First-principles data

When a (021) slab of orthorhombic H4 Hg1 Rb2 (Cmcm, orthorhombic) is calculated with DFT-r2SCAN (remark: perhaps lowered by a distortion), the surface energy is 0.22 J/m2. We ran DFT-r2SCAN on a (13-2) slab of monoclinic Si9 Sn1 (Cc, monoclinic) and found that its surface energy is 1.41 J/m2. When a (001) slab of monoclinic Al3 F11 (P21/c, monoclinic) is calculated with DFT-r2SCAN, the surface energy is 0.87 J/m2. We ran r2SCAN+U on a (310) slab of cubic MoO3 (molybdic oxide) (I-43m, cubic) and found that its surface energy is 0.53 J/m2. We ran DFT-r2SCAN on a (010) slab of monoclinic Be1 Ge20 N40 Si10 (Pm, monoclinic) and found that its surface energy is 2.01 J/m2. When a (10-12) slab of hexagonal N1 O1 Sc2 (P63/mmc, hexagonal) is calculated with DFT-r2SCAN, the surface energy is 1.61 J/m2. We ran r2SCAN+rVV10 on the (011) surface of Ca3AlN3 (P21/c) and found that its surface energy is 1.39 J/m2. We ran DFT-r2SCAN on a (001) slab of orthorhombic Hf1 P1 V1 (Pnma, orthorhombic) and found that its surface energy is 2.45 J/m2. We ran DFT-r2SCAN on a (110) slab of orthorhombic Al1 Si5 Zr3 (Cmcm, orthorhombic) and found that its surface energy is 1.78 J/m2. When a (110) slab of orthorhombic Al1 Ga1 Ru1 (Fdd2, orthorhombic) is calculated with DFT-r2SCAN, the surface energy is 2.00 J/m2. We ran DFT-r2SCAN on a (001) slab of monoclinic Ca6 Ge11 La6 Ni1 (P21/m, monoclinic) and found that its surface energy is 0.57 J/m2. When a (0001) slab of alpha-dititanium trioxide is calculated with DFT-PBEsol, the surface energy is 1.83 J/m2. When the (301) surface of Zr4NbGe3 (I4/mcm) is calculated with DFT-r2SCAN, the surface energy is 1.92 J/m2. When the (010) surface of GdBi7MnGe7Te20 (Cm) is calculated with r2SCAN+rVV10, the surface energy is 0.49 J/m2. We ran DFT-r2SCAN on a (110) slab of tetragonal Bi1 Ca12 Na1 Sn4 Te18 (P4/mmm, tetragonal) and found that its surface energy is 0.30 J/m2. When the (10-11) surface of Ba3SrRu2O9 (P63/mmc) is calculated with DFT-r2SCAN, the surface energy is 0.87 J/m2. When a (130) slab of orthorhombic O1 Sn1 Sr2 (Cmcm, orthorhombic) is calculated with DFT-r2SCAN, the surface energy is 0.65 J/m2. When a (11-22) slab of hexagonal Cu2 Y1 (P6/mmm, hexagonal) is calculated with DFT-r2SCAN, the surface energy is 1.29 J/m2. We ran r2SCAN+rVV10 on a (130) slab of orthorhombic La3 P2 Sb1 (Immm, orthorhombic) and found that its surface energy is 0.75 J/m2. When a (102) slab of orthorhombic CsBiMo2O8 (cesium bismuth double molybdate) (Pccm, orthorhombic) is calculated with DFT-r2SCAN, the surface energy is 0.24 J/m2. When a (001) slab of orthorhombic Be2 Na3 P3 Zn1 (Cmcm, orthorhombic) is calculated with DFT-r2SCAN (remark: may be polar), the surface energy is 1.09 J/m2. When the (0001) surface of Na4In2Te3 (R-3m) is calculated with r2SCAN+rVV10, the surface energy is 0.34 J/m2. When a (111) slab of cubic Ni1 Pt6 Sc1 (Fm-3m, cubic) is calculated with DFT-r2SCAN, the surface energy is 1.67 J/m2. We ran DFT-r2SCAN on a (20-21) slab of hexagonal Mo1 N2 Ta1 (P63/mmc, hexagonal) and found that its surface energy is 2.55 J/m2. We ran DFT-r2SCAN on a (0001) slab of trigonal C1 Ga1 S2 Zr2 (P-3m1, trigonal) and found that its surface energy is 0.00 J/m2. When a (010) slab of orthorhombic Ni4 Si1 Y1 (Cmmm, orthorhombic) (spin polarisation off) is calculated with DFT-r2SCAN, the surface energy is 2.02 J/m2. When a (001) slab of orthorhombic Bi1 K3 O9 Pa2 (Cmmm, orthorhombic) is calculated with DFT-r2SCAN (remark: may be polar), the surface energy is 0.98 J/m2. We ran DFT-r2SCAN on a (041) slab of γ-ZrNiH3 (spin polarisation off) and found that its surface energy is 1.39 J/m2. We ran DFT-r2SCAN on the (120) surface of Ti3BO (Pmn21) and found that its surface energy is 2.58 J/m2. When a (312) slab of orthorhombic Ca2 Cu1 Si3 Sr1 Zn2 (Cmcm, orthorhombic) is calculated with DFT (LDA), the surface energy is 1.08 J/m2. When the (101) surface of PdHfTi2S6 (Cm) is calculated with DFT-r2SCAN, the surface energy is 0.40 J/m2. We ran DFT-r2SCAN on a (021) slab of orthorhombic B3 C1 Sc2 (Fmmm, orthorhombic) and found that its surface energy is 2.36 J/m2.